Computed values

GGA-PBEsol gives substitutional Mo on the Fe site (15-fold site) in Fe₅Si₃ (space group P6₃/mcm) (1 in every 20 substituted) a density of states within about 0.4 eV of the Fermi energy of 0.899 states/eV per atom, an electron spin polarization in an energy window around EF of -29.30 %, a total magnetic moment per cell of 25.95 Bohr magnetons and a maximum local spin moment of 1.831 Bohr magnetons.

LDA gives Mg₃YCu₃ (space group P6₃/m) a density of states within about 0.4 eV of the Fermi energy of 0.459 states/eV per atom.